T-phase (P42/nmc) Hf$_{0.5}$Zr$_{0.5}$O$_2$ (101) film with 5 layers of metal ions and vacuum on both sides, indexed on a 3.6 × 3.6 × 5.2 Å cell, Hf and Zr in alternate planes, with 3 NH3 taken up on each face per 45 Å² cell
functional: r2SCAN+rVV10
remark: not checked against measurements; it may have no barrier to the lower form; some molecules are loosely bound and turn easily; sensitive to the arrangement of H; only metastable
mean net atomic charge from Bader analysis for oxygen bonded to 3 cations at the surface with the higher vacuum energy level: -1.34 e
⟨d$_M$–O⟩ for μ_4-O at the higher-E$_{vac}$ surface: 2.20 Å
mean net atomic charge from Bader analysis for oxygen bonded to 4 cations at the surface with the higher vacuum energy level: -1.34 e